crystal	symmetry	theory	result
Na3Y3MoO8	C2/m	HSE06	sizes of the largest moments within atomic spheres (Mo) 1.12 μB
AlPt4Pd4	I4/mmm	r2SCAN	bulk modulus 224 GPa
RhMn2O6	P-31m	r2SCAN+U+rVV10	mean Bader basin volume (Mn) 6.9 Å³; mean Bader basin volume (Rh) 11.2 Å³; mean Bader basin volume (O) 11.9 Å³
Sn5CaSr2	Cmcm	r2SCAN	field gradient Vzz (Sr) 1.48 ×10²¹ V/m²; field gradient's asymmetry (Sr) 0.42; quadrupole coupling size (Sr) 10.9 MHz; highest NQR line (Sr) 1.80 MHz; field gradient Vzz (Ca) -0.73 ×10²¹ V/m²; field gradient's asymmetry (Ca) 0.44
RhLaGeN	P4/nmm	r2SCAN	nearest neighbours (Ge–N) 1.90 Å; nearest neighbours (La–N) 2.36 Å; nearest neighbours (Rh–Ge) 2.41 Å
TiCrGaC	P-6m2	r2SCAN	mean spins with what they induce (Cr) 1.72 μB
VCa7N6	Pbcn	r2SCAN	electron density of states mass 4.9 m_e; effective density of conduction states at 300 K 2.8e+20 per cm³; distance to the next conduction band of its spin 0.00 eV; hole mass 5.7 m_e; hole density of states mass 5.6 m_e; effective density of valence states at 300 K 3.3e+20 per cm³
FeTiGe	P-62m	r2SCAN	states at the Fermi level per eV per atom of its element (Ti 3d) 0.71; states at the Fermi level per eV per atom of its element (Fe 3d) 0.59; states at the Fermi level per eV per atom of its element (Ge 4s) 0.007; states at the Fermi level per eV per atom of its element (Ge 4p) 0.15